First-principles data

Within HSE06, Ba3FeNb2O9 in P-3m1 is found to have a net magnetic moment of 0.27 μB/atom.
Ni5AuIn2 in I4/mmm was studied in AM05, where its net magnetic moment equals 0.04 μB/atom.
Within rMS-RPBEl, YFeB in P4/nmm (at 4 GPa) is found to have a net magnetic moment of 0.51 μB/atom.
Within HSE06, Co3PdPt2 in Amm2 is found to have a net magnetic moment of 1.25 μB/atom.